{"compound": "B2 ruthenium aluminide", "space_group": "Pm-3m", "method": "TASK", "remark": "not checked against measurements", "ballistic conductance per area (across the (001) plane) [×10¹⁵ S/m²]": 1.27, "ballistic conductance per area (across the (110) plane) [×10¹⁵ S/m²]": 1.37, "ballistic conductance per area (across the (111) plane) [×10¹⁵ S/m²]": 1.39, "ballistic conductance per area (mean over all planes) [×10¹⁵ S/m²]": 1.35}
{"compound": "amorphous InGaZnO4 of low density (5.24 g/cm³)", "system": "O atom (bonded to 1 Ga and 2 Zn; 2.84 Å from the defect) at an O vacancy holding one H (charge -1; as H on metal; the missing O was bonded to 2 Ga and 1 Zn; nearest metals Ga at 2.0 Å, Ga at 2.2 Å, In at 2.6 Å, Zn at 2.6 Å and Ga at 3.3 Å)", "method": "HSE06 on r2SCAN geometries", "remark": "such values missed their lab check; a learned potential made the glass; it may ionize in a larger cell; metals trap two of the electrons, and in HSE06 such forms are almost never as stable as charge +1", "quadrupole coupling C_Q of ¹⁷O [MHz]": 5.12}
{"compound": "bare ruthenium (0001) substrate", "system": "band of the Hf-Cl stretch of Cl bonded to Hf (one mode per cell) at the reacting site after the step HfCl4 → HfCl3* + Cl*, computational cell 1.0 nm² in area", "method": "r2SCAN+rVV10", "remark": "not checked against measurements; the product may have lower forms", "infrared intensity (per cell, field normal to the surface) [km/mol]": 25}
{"compound": "diamond (carbon)", "system": "O on a lattice site neighboring Mg on a lattice site, charge -2, atom: O with 2 C at 1.38 Å and 1 Mg at 1.72 Å, part of the defect", "method": "HSE06 ΔSCF on r2SCAN geometries", "remark": "such values missed their lab check", "core-level O 1s binding-energy shift (relative to interstitial O at charge 0) [eV]": -0.94}
{"compound": "amorphous HfAl2O5", "system": "one H2O molecule, at one cell's lowest site, centred 2.1 Å from the nearest atom of the undisturbed glass, closest contact H to O 1.38 Å, at rest", "method": "r2SCAN+rVV10", "remark": "a learned potential made the glass; bonds of the glass change; for the intact gas, which may also react with the glass", "Bader charge of the molecule [e]": -0.05, "longest bond length in the molecule [Å]": 1.053, "largest displacement of an atom of the glass [Å]": 0.42, "strain energy of the glass [eV]": 0.73}
{"compound": "perovskite modification of LaScO3", "system": "P-1 phase, (110) film, biaxial strain of 0%", "method": "r2SCAN+rVV10", "remark": "not checked against measurements", "share of O in the valence band edge": 0.95, "share of Sc in the conduction band edge": 0.58, "share of La in the conduction band edge": 0.37}
{"compound": "antipolar orthorhombic Pbca HfO2 with a barium cation fraction of 3.12% and a compensating oxygen-vacancy concentration of 1.56% of O sites", "system": "+3% biaxial strain relative to the polar phase's (001) plane, lowest-energy orientation for this phase, one Hf31BaO63 SQS cell", "method": "PBEsol", "remark": "not checked against measurements", "shortest edge of the pseudocubic cell [Å]": 4.889, "middle edge of the pseudocubic cell [Å]": 5.171, "longest edge of the pseudocubic cell [Å]": 5.406}
{"compound": "3-layer stack of GaS in AbbA CaaC AccA stacking", "system": "stacking listed bottom to top, anions in uppercase", "method": "HSE06-D3(BJ) on r2SCAN+rVV10 geometries", "remark": "not checked against measurements", "electrostatic potential step (vacuum above minus below) [mV]": 7.0, "out-of-plane 2D polarization (positive upward) [pC/m]": 0.062}